Computed values

Formula; Space group; Case; Theory; Remark; Result
C10F8; P21/c; +0.8% uniaxial strain along [010]; HISS; doubtful: the k-points may have missed a band edge, or a crossing of bands; electron band mass 6.84 m0
RbTaBr3; P63/mmc; on the lattice of RbVBr3; PBEsol; doubtful: a missing or small moment may come from starting with too little spin, or none; N(E) within ~0.2 eV of EF 1.412 states/eV per atom
Cr4PtPdNi2; Cmmm, no. 65; under 10 GPa; PBEsol+DMFT; -; "largest long-lived d-shell local moment in the paramagnetic state 0.462 μ_B; largest instantaneous d-electron local moment 2.100 μ_B; quasiparticle mass renormalization 1.488"
Ba2Ag4Sn3P; P-4m2; +3% shear strain between [110] and [001]; GAM; -; N(E) within ~0.2 eV of EF 0.473 states/eV per atom